First-principles data

At the PBE0-D3(BJ)//ωB97X-D3(BJ) level, the gas-phase dissociative ionization e⁻ + Cu(acac)(SMe2) → Cu(acac) + Me2S⁺ + 2 e⁻ (acac: acetylacetonato) (remark: not checked against measurements) shows a thermodynamic threshold (T = 0 K) of 9.80 eV.